First-principles data

Calculations on defect complex of an oxygen vacancy and an added chlorine atom near the a-HfO₂/a-SiO₂ heterointerface (2.7 Å into the a-HfO₂ from interface 1) with HSE06 (remark: one site in one model) yield a net spin magnetic moment in charge state 0 of 1 μB, a nearest-neighbour distance of the Cl atom (Cl–Hf), q = 0 of 2.538 angstrom, a net atomic charge on the Cl atom from IAO population analysis, charge state 0 of -0.21 e and a maximum Hirshfeld spin moment on a single atom (Hf), charge state 0 of 0.38 μB.

With HSE06, we obtain for an interfacial N dangling bond backed by two Ga and one Al, with H added, in Si₃N₄ on the polar faces of Al₀.₂₅Ga₀.₇₅N (in the Al₀.₂₅Ga₀.₇₅N, 1.0 Å away from interface 2 with Si₃N₄, nitrogen face (000-1)) (remark: one site in one model) a net spin magnetic moment in charge state 0 of 0.00 μB.

With rev-vdW-DF2 on r²SCAN+rVV10 geometries, we obtain for a single O₂ molecule on unsupported monolayer h-BN with a naphthalene-shaped ten-atom nanopore whose 8 edge atoms are singly H-passivated (physisorption well, upper side, with the relaxed defect's faces distinguishable and one taken as upper) (remark: the molecule can also react with the sheet) a total spin magnetic moment of 2 μB.

With HSE06, we obtain for an adatom of F on free-standing monolayer MoS2 (2H) under 4% biaxial tension (remark: such sites, shapes and spins missed their lab check) a total magnetic moment (spin only) in charge state +1 of 0.0 μB, a F–S bond length to the nearest neighbor (q = +1) of 1.58 angstrom, a perpendicular height of the F atom above the sheet's outermost atomic plane for q = +1 of 1.38 angstrom, a net Bader charge of F in the +1 charge state of -0.68 e, a total magnetic moment (spin only) in charge state -1 of 0.0 μB and a F–S bond length to the nearest neighbor (q = -1) of 2.46 angstrom.

Calculations on an interstitial H atom close to the interface of amorphous Al₂O₃ with single-layer MoS₂ (host a-Al₂O₃, depth from interface 1: 0.4 Å, bonded neighbors: 1 O at q = +1, 1 S at q = -1) with HSE06+D3(BJ) (remark: one site in one model) yield a net spin magnetic moment in charge state -1 of 0.00 μB, a nearest-neighbour distance of the H atom (H–S), q = -1 of 1.390 angstrom and a net atomic charge on the H atom from IAO population analysis, charge state -1 of 0.03 e.

With HSE06, we obtain for O on N's site with added H near the interface of Al2O3 on Al0.25Ga0.75N(0001) (in the Al₀.₂₅Ga₀.₇₅N, 3.6 Å away from interface 1 with Al₂O₃, gallium face (0001)) (remark: one site in one model) a net spin magnetic moment in charge state +2 of 0.00 μB.

Calculations on a near-interface V_C at SiO₂/4H-SiC(1-100) (in 4H-SiC, 3.8 Å from interface 2, site coordinated by 4 Si) with HSE06 (remark: one site in one model) yield a net spin magnetic moment in charge state -2 of 0.00 μB and a minimum silicon–silicon separation across the vacancy in the -2 charge state of 2.43 angstrom.

Calculations on a V_O+2H defect near the interface of Al₂O₃ on GaAs(001) with an Ga-terminated surface (0.1 Å into the amorphous Al2O3 from interface 1, the upper cation-terminated (001) face of GaAs against Al2O3) with HSE06 (remark: one site in one model) yield a net spin magnetic moment in charge state -2 of 0.00 μB.

With HSE06, we obtain for the H-decorated V_N near the interface between HfO₂ and GaN(0001) (in the GaN, 1.5 Å away from interface 1 with HfO₂, gallium face (0001)) (remark: one site in one model; its depth differs with its charge) a net spin magnetic moment in charge state -2 of 0.00 μB, a nearest-neighbour distance of the H atom (H–Ga), q = -2 of 1.849 angstrom and a net atomic charge on the H atom from IAO population analysis, charge state -2 of -0.20 e.

With HSE06, we obtain for a Ga vacancy near the SiO₂/GaN interface, polar faces (5.9 Å into the GaN from interface 1 (Ga-face (0001) GaN against SiO₂), site bonded to 4 N) (remark: one site in one model; the defect moves or rebonds away from this site) a net spin magnetic moment in charge state +3 of 0.00 μB and a minimum nitrogen–nitrogen separation across the vacancy in the +3 charge state of 1.26 angstrom.

Calculations on a Si vacancy with added H near the interface of SiO2 on Si(001) (model 2) (Si side of interface 1, d = 2.7 Å) with HSE06 (remark: one site in one model) yield a net spin magnetic moment in charge state +1 of 0.00 μB, a nearest-neighbour distance of the H atom (H–Si), q = +1 of 1.506 angstrom and a net atomic charge on the H atom from IAO population analysis, charge state +1 of -0.10 e.

Calculations on N replacing O near the interface of an amorphous HfO₂ layer on amorphous InGa₃Zn₂O₈ (1.5 Å deep in the a-InGa₃Zn₂O₈ layer measured from interface 1, bonded to 2 Ga and 1 Hf) with HSE06 (remark: one site in one model) yield a net spin magnetic moment in charge state 0 of 1 μB, a nearest-neighbour distance of the N atom (N–Ga), q = 0 of 1.889 angstrom, a net atomic charge on the N atom from IAO population analysis, charge state 0 of -0.65 e and a maximum Hirshfeld spin moment on a single atom (N), charge state 0 of 0.77 μB.

With r2SCAN, we obtain for interstitial Sr in a-Si:H with 10 at.% H (total cell charge +2, mean over cells of the lowest-energy site) (remark: a learned potential made the glass) a total magnetic moment of 0.0 μB.

With HSE06, we obtain for an As vacancy near the HfO₂/In-terminated InAs(001) interface (5.0 Å deep in InAs, measured from interface 1 (upper cation-terminated (001) face of InAs against HfO₂), 4 In neighbours) (remark: one site in one model) a net spin magnetic moment in charge state +1 of 0.00 μB and a minimum indium–indium separation across the vacancy in the +1 charge state of 3.13 angstrom.

With HSE06, we obtain for an interstitial C atom close to the interface between Al₂O₃ and 4H-SiC(0001) (1.7 Å into amorphous Al₂O₃ from interface 2 (C face, (000-1), of 4H-SiC), bonded to 1 Al + 2 O at charge 0 and to 2 Al + 1 O at charge -4) (remark: one site in one model; its rebonding leaves an atom further out short of a bond; involves a charge that breaks a bond of the interface's own; the defect moves or rebonds away from this site) a net spin magnetic moment in charge state -1 of 1 μB, a nearest-neighbour distance of the C atom (C–O), q = -1 of 1.246 angstrom, a net atomic charge on the C atom from IAO population analysis, charge state -1 of 0.32 e and a maximum Hirshfeld spin moment on a single atom (C), charge state -1 of 0.60 μB.

With HSE06, we obtain for Si on Hf's site near the interface of amorphous HfO2 on amorphous In3GaZn2O8 (2.5 Å into the amorphous HfO2 from interface 1, at a site bonded to 8 O) (remark: one site in one model) a net spin magnetic moment in charge state +2 of 0.00 μB, a nearest-neighbour distance of the Si atom (Si–O), q = +2 of 1.684 angstrom and a net atomic charge on the Si atom from IAO population analysis, charge state +2 of 1.61 e.